First-principles data

Within r2SCAN+rVV10 shifted to the HSE06 gap, RbAlS3 in Cc is found to have an index of refraction along a at a wavelength of 589 nm of 1.90, a refractive index along the b axis at 589 nm of 1.97 and a refractive index along c* at a wavelength of 589 nm of 2.12.
Within r2SCAN, La5Ni2Al3 in Cmcm is found to have a first-neighbor distance r(Ni–Al) of 2.45 Å, a first-neighbor distance r(La–Ni) of 2.74 Å and a first-neighbor distance r(La–Al) of 3.23 Å.
ZrRhAl in P-62m was studied in r2SCAN, where its imaginary part of the interband dielectric function at 0.5 eV equals 76, its imaginary part of the interband dielectric function at 0.75 eV equals 30, its imaginary part of the interband dielectric function at 1 eV equals 26, its imaginary part of the interband dielectric function at 1.25 eV equals 17, its imaginary part of the interband dielectric function at 1.5 eV equals 21 and its imaginary part of the interband dielectric function at 2 eV equals 27.
Within r2SCAN+U, Bi3CrO7 in C2221 is found to have a m_h* along a of 1.8 m_e, a hole effective mass along b of 4.7 m_e and a m_h* along c of 6.5 m_e.
Within r2SCAN+rVV10, Sr2C2At in C2/c is found to have a wavelength of the dip in R(λ) of 420 nm and a reflectivity at the dip of 9 %.
CsRbKBi in F-43m was studied in r2SCAN+rVV10, where its enthalpy of formation equals -0.54 eV atom⁻¹.
K2ReI2Br4 in C2/m was studied in r2SCAN+rVV10, where its ΔE_hull equals 8 meV per atom, its crystal binding energy relative to isolated atoms equals 3.12 eV atom⁻¹, its density ρ equals 4.63 g/cm^3 and its DFT+SOC formation energy equals -1.029 eV atom⁻¹.
Within r2SCAN, Ni5SiSb in P4/mmm is found to have a volume-normalised absorption cross-section of a small spherical particle in water over 400–700 nm of 21 μm²/μm³ and a volume-normalised absorption cross-section of a small spherical particle in water over 700–1350 nm of 4.6 μm²/μm³.
Within r2SCAN+U, CsAcMo2O7 in P4/mmm is found to have a ΔE_hull of 0.0 meV per atom, a density ρ of 6.46 g/cm^3 and a DFT+SOC formation energy of -2.554 eV atom⁻¹.
Ca4ScTe5 in I4/mmm was studied in r2SCAN+rVV10, where its atomic volume equals 30.3 Å³ per atom.
Gd3RhAu2In3 in P-62m was studied in r2SCAN, where its electron occupation of the 5d subshell per gadolinium atom equals 2.1, its occupied Gd 5d band centre relative to E_F equals -2.46 eV, its electron occupation of the 4f subshell per gadolinium atom equals 7.1, its occupied Gd 4f band centre relative to E_F equals -5.55 eV, its electron occupation of the 4d subshell per rhodium atom equals 8.4 and its occupied Rh 4d band centre relative to E_F equals -2.15 eV.
Within r2SCAN, Sr3Al3TaSi2O14 in P321 is found to have a calculated VBM–CBM gap of 5.29 eV.